Formula & Space group & Method & c-axis resistivity–mean free path product [10⁻¹⁶ Ω m²] & Poisson's ratio (Voigt–Reuss–Hill average) \\
\hline
tetragonal GeTiZr & P4/nmm & PBEsol & 18.04 & 0.345 \\